SrMgPdAg (R3m)
functional: DFT (PBEsol)
formation energy per atom: -0.41 eV/atom

Ti<sub>3</sub>Ru (Immm)
functional: PET-OMAD-S (machine-learned potential)
formation energy per atom: -0.41 eV/atom

Pb<sub>3</sub>Sn<sub>2</sub>Se<sub>2</sub>Te<sub>3</sub> (C2/m)
functional: HSE06 hybrid DFT
remark: doubtful: it includes the strain energy of another functional's geometry
formation energy per atom: -0.44 eV/atom

Mg2MnI6 (P-31m)
functional: LAK
remark: doubtful: it includes the strain energy of another functional's geometry
formation energy per atom: -1.23 eV/atom

SrPb<sub>4</sub>SeS<sub>4</sub> (Imm2)
functional: DFT (PBEsol)
formation energy per atom: -0.88 eV/atom

CeTiGe (P4/nmm)
functional: MACE-MPA-0 (machine-learned potential)
formation energy per atom: -0.58 eV/atom

RhSn (P6<sub>3</sub>/mmc)
functional: DFT (PBEsol)
formation energy per atom: -0.48 eV/atom

Nb<sub>4</sub>Mo<sub>2</sub>SiGe<sub>3</sub> (Amm2)
functional: r2SCAN meta-GGA
formation energy per atom: -0.40 eV/atom

Hf<sub>2</sub>Mo<sub>2</sub>C<sub>3</sub>Si (P3m1)
functional: PET-OMat-S (machine-learned potential)
formation energy per atom: -0.51 eV/atom

Pt4CuSn (C2/m)
functional: HSE06 hybrid DFT
remark: doubtful: it includes the strain energy of another functional's geometry
formation energy per atom: -0.34 eV/atom

Hf<sub>5</sub>SSe<sub>9</sub> (Cm)
functional: rev-vdW-DF2
formation energy per atom: -1.39 eV/atom

Cd<sub>4</sub>S<sub>2</sub>TeSe (I-4)
functional: vdW-DF3-opt2
formation energy per atom: -0.57 eV/atom

TiWB<sub>2</sub> (Amm2)
functional: PET-MAD-S 1.6 (machine-learned potential)
formation energy per atom: -0.84 eV/atom

Ti<sub>5</sub>In<sub>4</sub>Al (P4/mmm)
functional: MS1
remark: doubtful: it includes the strain energy of another functional's geometry
formation energy per atom: -0.31 eV/atom

AlB<sub>3</sub>PSbAs<sub>2</sub> (Cm)
functional: HSE06 hybrid DFT
remark: doubtful: it includes the strain energy of another functional's geometry
formation energy per atom: 0.07 eV/atom

In<sub>3</sub>GaTe<sub>2</sub>Se<sub>2</sub>, atomically thin sheet
functional: SevenNet-l3i5+D3(BJ) (machine-learned potential)
formation energy per atom: -0.31 eV/atom

Zr<sub>3</sub>Ta<sub>3</sub>SiGe<sub>2</sub> (P-6)
functional: r2SCAN meta-GGA
formation energy per atom: -0.61 eV/atom

Ti<sub>2</sub>Nb<sub>2</sub>CN<sub>3</sub> (P4/mmm)
functional: HSE06 hybrid DFT
remark: doubtful: it includes the strain energy of another functional's geometry
formation energy per atom: -1.29 eV/atom

TaNiP (Pnma)
functional: r2SCAN+rVV10
formation energy per atom: -0.83 eV/atom

TiWRu<sub>6</sub>Al<sub>4</sub> (Pmmm)
functional: BEEF-vdW
remark: doubtful: it includes the strain energy of another functional's geometry
formation energy per atom: -0.63 eV/atom

Ti<sub>5</sub>AuIn<sub>4</sub> (P4/mmm)
functional: DFT-LDA
remark: doubtful: it includes the strain energy of another functional's geometry
formation energy per atom: -0.27 eV/atom

ScAl<sub>5</sub>N<sub>6</sub> (P31m)
functional: DFT (PBEsol)
formation energy per atom: -1.49 eV/atom

Ba<sub>2</sub>La<sub>4</sub>Sb<sub>3</sub>O<sub>2</sub> (I4/mmm)
functional: DFT (PBEsol)
formation energy per atom: -1.79 eV/atom

YMnC<sub>2</sub> (P6<sub>3</sub>/mmc)
functional: DFT (PBEsol)
formation energy per atom: -0.29 eV/atom